r2SCAN+rVV10 run on GaMe3/Pt(111) (bare surface), coverage 0.94 per nm², reacted: split into GaCH3 (on Pt) and 2 × CH3 (on Pt), 2 Ga-C bonds opened finished: min. d(Ga–Pt), adsorbate Ga to surface Pt = 2.44 angstrom, min. d(C–Pt), adsorbate C to surface Pt = 2.06 angstrom